| compound | case | method | remark | energy change on adsorption of the intact molecule (negative if bound) [eV] |
|---|---|---|---|---|
| pristine TiN(100) | bis(ethylcyclopentadienyl)ruthenium adsorbed on a full inhibitor layer of imidazole (bound by imidazole → C3H3N2* + ½ H2; 3.9 per nm²), less one molecule per cell,, 1.78 nm² cell | r2SCAN+rVV10 | not checked against measurements; the inhibitors move aside, over an unknown barrier | -1.40 |